{"formula": "CaCo2O4", "sg": "Pmmn", "xc": "r2SCAN+U", "density [g/cm³]": 4.93, "energy above competing phases [meV/atom]": -37}